DFT results

[HSE06 on r2SCAN geometries] amorphous InGaZnO4 of low density (4.75 g/cm³), Zn atom (bonded to 4 O at 1.89 to 2.14 Å), defect-free, quenched sample 8 (remark: such values missed their lab check; a learned potential made the glass): zinc-67 quadrupolar coupling C_Q = 30.9 MHz